r²SCAN+U predicts that Ni31MnO32 (Immm, no. 71) has a bulk modulus of 211 GPa.
HSE06+D3 predicts that HgCd(SH)SCl (P21/m) has a calculated band gap of 2.23 eV.
HSE06, as a correction to r²SCAN+rVV10 gives the (001) surface of Li3V4O12 (P-1) (remark: a learned potential puts a cut that couldn't be used 0.11 J/m² lower) an ionisation energy by HSE06 of 5.97 eV and an electron affinity by HSE06 of 3.59 eV.
r²SCAN gives the (101) surface of Rh2GaAs (Pmn21) (remark: on the As side of (101), next to Rh) a barrier to splitting gaseous CH4 in r2SCAN of 1 eV, a transition-state energy for splitting CH4 in r2SCAN of 1.00 eV and an energy of CH4's fragments side by side in r2SCAN of 0.89 eV.